- In₂GaAsSb₂ in Pmn2₁, -1.2% strain applied along the [100] axis: r2SCAN meta-GGA average volume per atom 30.6 Å3/atom